Formula & Symmetry & System & Theory & Remark & Result \\
\hline
wurtzite GaN & P63mc & Sn on Ga's site next to a vacancy of Ga, charge +1, spin 3/2, about Cs symmetry, nucleus: Ga with 4 N at 1.93 to 1.94 Å, 1.94 Å from the atom with the most spin, mean of 2 alike & r²SCAN on HSE06 geometries & the ground state is unsure & nuclear quadrupole coupling constant (NQCC) of gallium-69 8.92 MHz; integrated spin magnetization in the atom's Voronoi volume -0.003 electrons \\
beta-Ga₂O₃ & No. 12 & Zn-for-Ga substitution adjacent to a Fe-for-Ga substitution, charge +1, spin 3/2, on the Ga site with 4 O at a mean 1.84 Å and the Ga site with 6 O at a mean 2.00 Å, about C1 symmetry, nucleus: Ga with 6 O at 1.91 to 2.16 Å, 3.09 Å from the atom with the most spin & HSE06 & the ground state is unsure; the sign means little, as η is near 1 & nuclear quadrupole coupling constant (NQCC) of gallium-69 20.8 MHz; electric field gradient asymmetry parameter 0.96 \\